ωB97X-D3(BJ) predicts that gaseous (CH2SiCl2)2⁺ (doublet, cation of: 1,1,3,3-tetrachloro-1,3-disilacyclobutane) has a zero-point energy of 1.652 eV. r2SCAN with a full core hole predicts that an O atom (neighbours Ga at 1.87 Å (which has 4 O), In at 2.09 Å (6 O), In at 2.13 Å (5 O), Zn at 2.31 Å (5 O)) in amorphous InGaZnO4 (defect-free, quenched sample 7, rearranged to a lower form, 1 eV broadening, energy scale calibrated to ZnO's measured peak) (remark: such values missed their lab check; a learned potential made the glass) has an onset of the O K-edge absorption (where the cross-section reaches 0.25 Mb) of 532.26 eV, a centroid of the O K-edge absorption (over 528 to 548 eV) of 538.58 eV, a peak energy of the O K-edge absorption (1st of 2 peaks) of 533.9 eV and a peak energy of the O K-edge absorption (2nd of 2 peaks) of 538.7 eV. transition-state theory with Eckart tunneling on r2SCAN-D4//ωB97X-D3(BJ) predicts that the gas-phase protolysis Mo(CH2CHCH2)Cp(CO)2 + N2H4 → Mo(CH2CHCH2)(NH2NH)(CO)2 + CpH (remark: the same calculation in ωB97M-V missed its lab check on rates) has a log10 of the rate constant in cm³ molecule⁻¹ s⁻¹ (100 °C, high-pressure limit) of -30.6, a log10 of the rate constant in cm³ molecule⁻¹ s⁻¹ (200 °C, high-pressure limit) of -27.2, a log10 of the rate constant in cm³ molecule⁻¹ s⁻¹ (300 °C, high-pressure limit) of -25.0 and a log10 of the rate constant in cm³ molecule⁻¹ s⁻¹ (400 °C, high-pressure limit) of -23.4. LC-ωPBE-D3(BJ)/SMD//B3LYP-D4 gives aqueous B-O scission with the HF/H3O⁺ pair as the etchant (B(OH)2-OB(OH)2 cluster for B2O3) (associative route in 1 M pre-associated etchant with 3 extra explicit solvent waters) (remark: this method missed its lab check; in ωB97M-V/SMD it lies below a neighboring minimum, so is no barrier from that side) a Gibbs energy of the second transition state relative to the separated reactants (2 H transfers, 25 °C) of 20.0 kJ/mol. r2SCAN + dilute-defect thermodynamics with r2SCAN vibrations predicts that a native Cu interstitial (Cu_i) in intermetallic Cu3Al (Pmmn) (in an interstitial void, not split, lowest-energy such configuration found, a axis shorter than b) (remark: not checked against measurements) has a log10 of the equilibrium concentration per lattice site at 400 °C (stoichiometric crystal) of -20.1, a log10 of the equilibrium concentration per lattice site at 400 °C (0.2 at.% excess Al) of -20.2 and a log10 of the equilibrium concentration per lattice site at 400 °C (0.2 at.% excess Cu) of -20.0. r2SCAN+rVV10 predicts that a loss peak (mostly the O-H stretch of hydrogen-bonded OH bonded to Si; the lower in wavenumber of 2 such) in the infrared difference spectrum (after less before, reacting groups only, field normal to the surface, 20 cm-1 line width) of the step O-H* + SiMe3Cl → O-SiMe3* + HCl on amorphous SiO2 surface carrying 4.1 × 10¹⁴ OH/cm² (cell area 1.5 nm²) (remark: not checked against measurements; one small patch, and a learned potential made the glass; the product may have lower forms) has an infrared intensity lost (per cell, as that of one line of the same height) of 31 km/mol. r2SCAN+rVV10 gives the reaction H(g) + NH2* → NH* + H2(g) (abstraction by a radical) at a surface C atom on otherwise H-covered 4H-SiC(000-1) (a neighbouring C bears H, 0.98 nm² cell) a change in the cell's outward dipole (after the step, with any gaseous product gone, from the surface before the step) of -0.18 e Å. r2SCAN+rVV10 with HSE06 band edges gives P on Zn's site in ZnTe (F-43m) a zero phonon line (electron capture at charge +1) of 1.22 eV, a relaxation energy (electron capture at charge +1) of 0.82 eV, a mean phonon energy (electron capture at charge +1) of 21 meV, a lower bound on the Huang Rhys factor (electron capture at charge +1) of 38.3 and a classical barrier to nonradiative capture (electron capture at charge +1) of 0.05 eV.